Task: estimate the LAK result for the Nb_Hf defect in tetragonal HfAl [P4/mmm] (x_Nb = 25%).
Answer: density of states within about 0.4 eV of the Fermi energy 0.551 states/eV per atom

Q: What does PBE give for the Sn_Ga defect in monoclinic GaB₂P₃ [P2₁] (1 in every 4 substituted)?
A: The lattice parameter a is 3.389 angstrom, the lattice parameter b is 5.639 angstrom, the c-axis lattice parameter is 9.345 angstrom, the mean distance between the dopant and its 4 nearest neighbours is 2.478 angstrom and the relative change in volume per atom is 2.160 %.